formula & symmetry & functional & remark & formation energy from the elements [eV atom⁻¹] & lab value \\
\hline
RuGe$_2$Al$_6$ & P-62m, No. 189 & optB86b-vdW & - & -0.2 & - \\
Sr$_2$N$_2$F & C2/c, No. 15 & vdW-DF3-opt2 & - & -1.7 & - \\
Pb$_4$GeSn$_3$ & P-43m, No. 215 & mBEEF & - & 0.1 & - \\
Sn$_6$S$_5$Se & C2/m, No. 12 & HSE06 & - & -0.4 & - \\
Ge3S5Te & P31m & vdW-DF3-opt1 & - & -0.2 & - \\
Ga$_7$As$_3$Sb$_4$ & R3m, No. 160 & PET-MAD-S 1.6+D3(BJ) (machine-learned potential) & - & -0.3 & - \\
NaCl-type gallium antimonide & - & GGA-PBEsol & - & 0.0 & GaSb (F-43m): formation enthalpy = -41.8 kJ/mol (298 K) \\
Cs$_3$Au$_2$I & Immm, No. 71 & HSE06 & - & -0.8 & - \\
LaRuIn$_5$ & P4/mmm, No. 123 & PET-MAD-S 1.6 (machine-learned potential) & - & -0.5 & - \\
InGa$_4$P$_4$Sb & R3m, No. 160 & r²SCAN & - & -0.4 & - \\
Y$_2$ScIn$_2$ & Immm, No. 71 & SevenNet-l3i5 (machine-learned potential) & doubtful: it relaxed to a cell whose proportions differ from the given one's by over 8% & -0.4 & - \\
Sc$_4$As$_3$Te & Cmmm, No. 65 & LAK & doubtful: it includes the strain energy of another functional's geometry & -1.3 & - \\
Mo6CoCu & Pm-3 & HSE06 & doubtful: it includes the strain energy of another functional's geometry & 0.2 & - \\
Na$_2$ScBO$_4$ & I-4, No. 82 & GGA-PBEsol & - & -2.5 & - \\
CaScSe$_2$ & R-3m, No. 166 & rVV10 & - & -1.8 & - \\
Li$_2$MgSnSe$_4$ & P2/m, No. 10 & HSE06 & - & -1.0 & - \\